tetragonal CaPCl (space group I4mm) was studied in PET-OMat-S (machine-learned potential), where its softest optical mode frequency at q = 0 (negative if unstable) equals -70.92 cm⁻¹.
trigonal Cu2InGaO4 (space group P-3m1) ((10-10) biaxial strain, ε = +2.4%) was studied in r2SCAN+rVV10, where its volume per atom equals 12 Å3/atom.